{"formula": "the reaction Ta(CH3CH(CH2)CH3)(CH3)3Cl* + H* → Ta(CH3)3Cl* + CH3CH(CH3)CH3* on Al-terminated Al3Ta(110)", "xc": "optB88-vdW//rev-vdW-DF2", "remark": "this method puts whole depositions too far uphill", "reaction energy at infinite separation of the adsorbed species [eV]": -1.69}
{"formula": "bond scission of adsorbed CH₂C(CH)O that gives CH₂C(C)O* and H* on rhodium (111)", "xc": "r²SCAN+rVV10//rev-vdW-DF2", "remark": "not checked against measurements; the slab's lower magnetic state isn't used", "reaction energy at infinite separation of the adsorbed species [eV]": -0.17}